Calculated properties

optB88-vdW//r2SCAN+rVV10 run on non-crystalline HfO2 with 6.7 surface OH groups per square nanometer, reaction [C2H5S2]* + HfCl4 → Cl* + [C2H5S2]HfCl3 at a full inhibitor layer of 1,2-ethanedithiol (bound by ethanedithiol + OH* → C2H5S2* + H2O; 3.3 per nm²), 1.19 nm² of surface per supercell (remark: not checked against measurements; an unconfirmed saddle; one patch of a glass that a learned potential made) finished: ΔE‡ relative to the separated reactants = -0.69 eV, ETS − EIS, with the adsorbed state as initial state (IS) = 0.51 eV